With LAK on r2SCAN geometries, we obtain for an O atom (neighbours Ga at 1.87 Å (which has 4 O), In at 2.14 Å (6 O), In at 2.24 Å (5 O), In at 2.32 Å (4 O); 2.65 Å from the defect) at an O vacancy with one H 2.9 Å away (charge -1; as H on metal; the missing O was bonded to 2 In, 1 Ga and 1 Zn; the metals nearest to the vacant site are Ga at 1.6 Å, In at 1.9 Å, Zn at 2.3 Å, In at 2.3 Å and Zn at 3.0 Å) in amorphous In-Ga-Zn-O (In:Ga:Zn = 2:1:1) (remark: such values missed their lab check; a learned potential made the glass; it may ionize in a larger cell; metals trap two of the electrons, and in HSE06 such forms are almost never as stable as charge +1) a C_Q (e²qQ/h) of ¹⁷O of -2.21 MHz and a quadrupolar asymmetry parameter η_Q of 0.79.
Calculations on an O atom (bonded to 4 In; 3.23 Å from the defect) at interstitial H (charge -1; as a hydroxyl; nearest metals Zn at 2.5 Å, In at 2.6 Å, In at 2.8 Å, Zn at 2.8 Å and In at 3.5 Å) in amorphous oxide of In and Zn in the atomic ratio 1:1 with r2SCAN (remark: such values missed their lab check; a learned potential made the glass; it may ionize in a larger cell; metals trap two of the electrons, and in HSE06 such forms are almost never as stable as charge +1; includes a lasting rearrangement of the glass) yield a C_Q (e²qQ/h) of ¹⁷O of 2.92 MHz and a quadrupolar asymmetry parameter η_Q of 0.72.
With HSE06 on r2SCAN geometries, we obtain for an O atom (bonded to 3 Ga at 1.86 to 1.95 Å) in a-Ga2O3 (quenched sample no. 5, free of defects) (remark: such values missed their lab check; a learned potential made the glass) a C_Q (e²qQ/h) of ¹⁷O of 5.57 MHz.
Calculations on an O atom (bonded to 2 In and 2 Zn; 2.94 Å from the defect) at interstitial H (charge -1; as H on metal; nearest metals Zn at 1.6 Å, Ga at 1.7 Å, Ga at 3.5 Å, In at 3.5 Å and In at 3.6 Å) in amorphous In-Ga-Zn-O (In:Ga:Zn = 1:1:2) with HSE06 on r2SCAN geometries (remark: such values missed their lab check; a learned potential made the glass; usually not the lowest form at this charge) yield a C_Q (e²qQ/h) of ¹⁷O of 1.78 MHz.
With HSE06 on r2SCAN geometries, we obtain for an O atom (bonded to 2 Ga and 1 Zn at 1.85 to 1.89 Å) in amorphous oxide of Ga and Zn in the atomic ratio 1:1 (quenched sample no. 3, free of defects) (remark: such values missed their lab check; a learned potential made the glass) a C_Q (e²qQ/h) of ¹⁷O of 6.00 MHz.
Calculations on an O atom (bonded to 4 In; 3.75 Å from the defect) at an O vacancy (charge +2; the missing O was bonded to 4 In; nearest metals In at 2.2 Å, In at 2.4 Å, In at 2.7 Å, In at 2.7 Å and In at 3.3 Å) in amorphous oxide of In and Ga in the atomic ratio 3:1 with LAK on r2SCAN geometries (remark: such values missed their lab check; a learned potential made the glass; includes a lasting rearrangement of the glass) yield a C_Q (e²qQ/h) of ¹⁷O of -2.48 MHz.
With r2SCAN, we obtain for an O atom (bonded to 1 In and 2 Ga; 2.90 Å from the defect) at an O vacancy (charge 0; the missing O was bonded to 1 In and 2 Ga; nearest metals Ga at 1.8 Å, In at 1.8 Å, Ga at 2.6 Å, Ga at 3.3 Å and Ga at 3.3 Å) in amorphous In-Ga-Zn-O (In:Ga:Zn = 1:4:1) (remark: such values missed their lab check; a learned potential made the glass) a C_Q (e²qQ/h) of ¹⁷O of 5.23 MHz and a quadrupolar asymmetry parameter η_Q of 0.52.
With HSE06 on r2SCAN geometries, we obtain for an O atom (bonded to 2 In and 2 Zn; 3.62 Å from the defect) at an O vacancy (charge 0; the missing O was bonded to 2 In and 1 Zn; nearest metals In at 1.7 Å, In at 2.2 Å, Zn at 2.4 Å, In at 3.0 Å and In at 3.1 Å) in amorphous In-Ga-Zn oxide (In:Ga:Zn = 2:1:3) (remark: such values missed their lab check; a learned potential made the glass) a C_Q (e²qQ/h) of ¹⁷O of 3.11 MHz.
With HSE06 on r2SCAN geometries, we obtain for an O atom (bonded to 3 In and 1 Ga; 2.72 Å from the defect) at an O vacancy holding two H (charge 0; as two H on metals; the missing O was bonded to 2 Ga and 1 Zn; nearest metals Ga at 1.6 Å, Ga at 2.1 Å, Zn at 2.1 Å, Ga at 3.2 Å and In at 3.5 Å) in amorphous In-Ga-Zn oxide (In:Ga:Zn = 10:1:1) (remark: such values missed their lab check; a learned potential made the glass; includes a lasting rearrangement of the glass) a C_Q (e²qQ/h) of ¹⁷O of -1.84 MHz.
Calculations on an O atom (bonded to 2 In and 2 Zn; 3.22 Å from the defect) at an O vacancy holding one H (charge +1; as H on metal; the missing O was bonded to 1 In, 1 Ga and 1 Zn; nearest metals Ga at 1.7 Å, Zn at 1.8 Å, In at 2.3 Å, Zn at 3.4 Å and In at 3.5 Å) in amorphous In-Ga-Zn-O (In:Ga:Zn = 5:1:3) with HSE06 on r2SCAN geometries (remark: such values missed their lab check; a learned potential made the glass) yield a C_Q (e²qQ/h) of ¹⁷O of 3.33 MHz.
Calculations on an O atom (bonded to 3 In at 2.09 to 2.15 Å) in amorphous oxide of In and Ga in the atomic ratio 2:1 (quenched sample no. 6, free of defects) with r2SCAN (remark: such values missed their lab check; a learned potential made the glass) yield a C_Q (e²qQ/h) of ¹⁷O of 4.43 MHz and a quadrupolar asymmetry parameter η_Q of 0.54.
Calculations on an O atom (bonded to 1 Ga and 3 Zn at 1.87 to 2.15 Å) in amorphous oxide of Ga and Zn in the atomic ratio 1:5 (quenched sample no. 6, free of defects) with r2SCAN (remark: such values missed their lab check; a learned potential made the glass) yield a C_Q (e²qQ/h) of ¹⁷O of 1.92 MHz and a quadrupolar asymmetry parameter η_Q of 0.54.
With r2SCAN, we obtain for an O atom (bonded to 1 In and 2 Zn; 1.64 Å from the defect) at interstitial H (charge +1; as a hydroxyl; nearest metals Zn at 2.5 Å, In at 2.6 Å, In at 2.7 Å, Zn at 2.9 Å and In at 3.1 Å) in amorphous In-Ga-Zn-O (In:Ga:Zn = 2:1:2) (remark: such values missed their lab check; a learned potential made the glass) a C_Q (e²qQ/h) of ¹⁷O of -2.93 MHz and a quadrupolar asymmetry parameter η_Q of 0.75.
Calculations on an O atom (bonded to 3 In; 2.67 Å from the defect) at an O vacancy holding one H (charge -1; as H on metal; the missing O was bonded to 4 In; nearest metals In at 2.1 Å, In at 2.1 Å, In at 2.5 Å, In at 2.6 Å and In at 2.8 Å) in amorphous In-Ga-Zn-O (In:Ga:Zn = 3:1:1) with r2SCAN (remark: such values missed their lab check; a learned potential made the glass; it may ionize in a larger cell; metals trap two of the electrons, and in HSE06 such forms are almost never as stable as charge +1) yield a C_Q (e²qQ/h) of ¹⁷O of 4.62 MHz and a quadrupolar asymmetry parameter η_Q of 0.59.
With r2SCAN, we obtain for an O atom (bonded to 2 In and 1 Ga at 1.80 to 2.24 Å) in amorphous In-Ga oxide (In:Ga = 1:1) (defect-free, quenched sample 7) (remark: such values missed their lab check; a learned potential made the glass) a C_Q (e²qQ/h) of ¹⁷O of 4.75 MHz and a quadrupolar asymmetry parameter η_Q of 0.21.
With r2SCAN, we obtain for an O atom (bonded to 1 In and 2 Ga; to 1 In, 2 Ga and 1 Zn without the defect; 3.58 Å from the defect) at an O vacancy (charge +2; the missing O was bonded to 1 In and 2 Ga; nearest metals In at 2.2 Å, Ga at 2.4 Å, Ga at 3.2 Å, In at 3.7 Å and Ga at 3.8 Å) in amorphous In-Ga-Zn-O (In:Ga:Zn = 3:2:1) (remark: such values missed their lab check; a learned potential made the glass) a C_Q (e²qQ/h) of ¹⁷O of 5.35 MHz and a quadrupolar asymmetry parameter η_Q of 0.27.
With r2SCAN, we obtain for an O atom (bonded to 4 Zn; 3.94 Å from the defect) at an O vacancy holding two H (charge 0; as two H on metals; the missing O was bonded to 2 In and 2 Zn; nearest metals Zn at 1.9 Å, In at 2.2 Å, In at 2.5 Å, Zn at 2.7 Å and Zn at 3.6 Å) in amorphous oxide of In and Zn in the atomic ratio 1:5 (remark: such values missed their lab check; a learned potential made the glass) a C_Q (e²qQ/h) of ¹⁷O of -2.46 MHz and a quadrupolar asymmetry parameter η_Q of 0.81.
With r2SCAN, we obtain for an O atom (bonded to 3 In; 2.56 Å from the defect) at an O vacancy holding two H (charge +2; as one H on metal and a hydroxyl; the missing O was bonded to 4 In; nearest metals In at 1.9 Å, In at 2.0 Å, In at 2.4 Å, In at 2.6 Å and In at 3.3 Å) in amorphous oxide of In and Zn in the atomic ratio 2:1 (remark: such values missed their lab check; a learned potential made the glass; includes a lasting rearrangement of the glass) a C_Q (e²qQ/h) of ¹⁷O of 4.55 MHz and a quadrupolar asymmetry parameter η_Q of 0.51.
Calculations on an O atom (bonded to 3 In and 1 Ga; to 2 In and 1 Ga without the defect; 3.34 Å from the defect) at interstitial H (charge -1; as a hydroxyl; nearest metals Ga at 2.3 Å, In at 2.8 Å, In at 2.8 Å, In at 2.9 Å and Ga at 2.9 Å) in amorphous In-Ga-Zn-O (In:Ga:Zn = 2:3:1) with LAK on r2SCAN geometries (remark: such values missed their lab check; a learned potential made the glass; metals trap two of the electrons, and in HSE06 such forms are almost never as stable as charge +1; includes a lasting rearrangement of the glass) yield a C_Q (e²qQ/h) of ¹⁷O of 1.98 MHz.
Calculations on an O atom (bonded to 1 Ga and 2 Zn; 3.93 Å from the defect) at an O vacancy holding one H (charge -1; as H on metal; the missing O was bonded to 1 Ga and 3 Zn; nearest metals Ga at 1.8 Å, Zn at 2.1 Å, Zn at 2.2 Å, Zn at 2.8 Å and Zn at 3.2 Å) in amorphous oxide of Ga and Zn in the atomic ratio 1:2 with r2SCAN (remark: such values missed their lab check; a learned potential made the glass; metals trap two of the electrons, and in HSE06 such forms are almost never as stable as charge +1) yield a C_Q (e²qQ/h) of ¹⁷O of 3.84 MHz and a quadrupolar asymmetry parameter η_Q of 0.78.
Calculations on an O atom (bonded to 3 Ga; 3.19 Å from the defect) at an O vacancy holding two H (charge +2; as one H on metal and a hydroxyl; the missing O was bonded to 3 Ga; nearest metals Ga at 1.8 Å, Ga at 2.1 Å, Ga at 2.1 Å, Ga at 3.1 Å and Ga at 3.6 Å) in amorphous oxide of In and Ga in the atomic ratio 1:5 with HSE06 on r2SCAN geometries (remark: such values missed their lab check; a learned potential made the glass) yield a C_Q (e²qQ/h) of ¹⁷O of 5.97 MHz.
With HSE06 on r2SCAN geometries, we obtain for an O atom (of a hydroxyl; neighbours Ga at 1.94 Å (which has 3 O), Ga at 2.03 Å (6 O), Zn at 2.10 Å (5 O); H at 1.019 Å; 1.02 Å from the defect) at interstitial H (charge -1; as a hydroxyl; nearest metals Zn at 2.5 Å, Ga at 2.5 Å, Ga at 2.6 Å, Ga at 2.6 Å and Ga at 2.8 Å) in amorphous oxide of Ga and Zn in the atomic ratio 5:1 (remark: such values missed their lab check; a learned potential made the glass; metals trap two of the electrons) a C_Q (e²qQ/h) of ¹⁷O of 4.35 MHz and a quadrupolar asymmetry parameter η_Q of 0.57.
With LAK on r2SCAN geometries, we obtain for an O atom (bonded to 1 Ga and 3 Zn; 3.91 Å from the defect) at interstitial H (charge +1; as a hydroxyl; nearest metals Zn at 2.3 Å, Ga at 2.4 Å, Zn at 2.5 Å, Ga at 2.7 Å and Ga at 3.2 Å) in amorphous oxide of Ga and Zn in the atomic ratio 2:1 (remark: such values missed their lab check; a learned potential made the glass; includes a lasting rearrangement of the glass) a C_Q (e²qQ/h) of ¹⁷O of 1.78 MHz.
Calculations on an O atom (bonded to 1 In, 1 Ga and 2 Zn at 1.97 to 2.22 Å) in amorphous In-Ga-Zn oxide (In:Ga:Zn = 1:2:1) (defect-free, quenched sample 8) with HSE06 on r2SCAN geometries (remark: such values missed their lab check; a learned potential made the glass) yield a C_Q (e²qQ/h) of ¹⁷O of 2.55 MHz.